When Si–Ge bond cleavage in Si(GeH3)(SiH3)(OH)-GeH3 (a cluster model of SiGe) by OH⁻ in aqueous solution (with 3 extra explicit water molecules and 1 M etchant, via an associative route) is calculated with ωB97M-V/SMD//B3LYP-D4 (remark: this method missed its lab check), the electronic energy of the reactant complex relative to the isolated reactants is -82.5 kJ/mol, the TS1 electronic energy relative to the free reactants (Si-O bond forms) is -33.7 kJ/mol, the relative electronic energy of the first intermediate (adduct, separated reactants = 0) is -70.6 kJ/mol, the electronic energy of the post-cleavage intermediate Int2 (new ligand on the central atom) relative to the separated-reactant asymptote is -91.9 kJ/mol, the ΔE(TS3, H transfer) relative to isolated reactants is -62.6 kJ/mol and the electronic energy of the exit-channel complex relative to the separated-reactant asymptote is -142.4 kJ/mol.
When the aqueous reaction of OH⁻ and N(CH3)4⁺ with Si(NH2)F2-N(SiH3)2 (a model cluster for Si3N4) that breaks the Si–N bond (microsolvated by 3 additional H2O, c(preassociated etchant) = 1 mol/L, associative path) is calculated with ωB97M-V/SMD//B3LYP-D4 (remark: this method missed its lab check), the electronic energy of the reactant complex relative to the isolated reactants is -33.3 kJ/mol, the electronic energy of TS1 (Si–O bond formation and H transfer) relative to the separated reactants is -26.8 kJ/mol, the relative electronic energy of the first intermediate (adduct, separated reactants = 0) is -140.5 kJ/mol, the electronic energy of the second transition state relative to the separated reactants (Si-O forms and 2 H transfers) is -72.3 kJ/mol, the Eel(INT2, adduct) − Eel(separated reactants) is -148.1 kJ/mol and the ΔE(TS3, H transfer) relative to isolated reactants is -86.4 kJ/mol.